DFT results

## organosilicate glass (SiCOH) with 25% of its bridges as Si-CH2-Si (Si32C16O48H32 model), reaction Si-C + HF → Si-F + H-C of one molecule with one Si-C bond, scission of a representative 1.86 Å bond, with 2 O and 2 C around the attacked silicon and 2 H and 2 Si around the leaving carbon, whose other bonds lie 107°, 110° and 115° from it
r2SCAN+rVV10 results
remark: not checked against measurements; the glass is a bond-switching model
relative energy ΔE of the reactant complex (free gas + empty glass = 0): -0.53 eV